DFT results

B2 MnZn [Pm-3m], (001) biaxial strain, ε = -1.2%
functional: GGA-PBE
magnetic moment: 0.00 μB/atom